Simulation summary

At the GGA-PBEsol level, the (11-20) surface of Ti2GeN [R-3m] (7.5 Å film) shows a work function Φ of 3.4 eV.
At the GGA-PBEsol level, the (0 0 1) facet of monoclinic Au6In3Sb2 [P21/c, no. 14] (9.8 Å film) (remark: doubtful: the cells may differ in a second way, such as a distortion that only some of them made, so their differences needn't come from the stated change) shows a work function Φ of 4.5 eV.